Computed values

## trigonal BaCaAg<sub>2</sub>As<sub>2</sub> (space group P-3m1)
r2SCAN+D3(BJ) results
calculated widest DOS gap near the Fermi level E<sub>F</sub>: 0.214 eV
calculated electronic gap between occupied and empty levels: 0.214 eV